DFT results

Within r²SCAN, a Ga atom (bonded to 5 O; to 4 O without the defect; 3.33 Å from the defect) at interstitial H (charge -1; as a hydroxyl; nearest metals Zn at 2.5 Å, In at 2.9 Å, Ga at 3.3 Å, Ga at 3.4 Å and Zn at 3.6 Å) in InGaZnO₄ (amorphous, low density, 4.75 g/cm³) (remark: not checked against measurements; a learned potential made the glass; it may ionize in a larger cell; metals trap two of the electrons, and in HSE06 such forms are almost never as stable as charge +1; without the cell's charged background, about 0.2 eV higher per unit of positive charge; with the core hole its sign may differ) is found to have a Ga 1s binding energy shift in the initial-state approximation, relative to the Ga mean in the pristine film of -0.34 eV and an initial-state ΔBE(Ga 1s) vs. the same atom without the defect of -0.32 eV.